Simulation summary

HSE06 ΔSCF on r2SCAN+rVV10 geometries run on OH-terminated α-cristobalite SiO2(101) bearing 4.9 single Si–OH groups per square nanometer, Cl atom (in a molecule with no bond to the surface; bonded to Hf; one of 2 alike) of intact adsorbed HfCp2Cl2, surface concentration Γ = 0.61 nm⁻² (remark: its lab check passed, but had no case like this) finished: binding energy Eb of the chlorine 2p3/2 level with respect to the vacuum level of the surface without adsorbates (calibrated to one measured line) = 204.25 eV